{"formula": "MgCdZn2Sn2O8", "sg": "C2/m", "xc": "GGA-PBEsol", "mixing enthalpy with respect to Imma MgZnSnO4 and Imma CdZnSnO4 [meV/atom]": 9.520}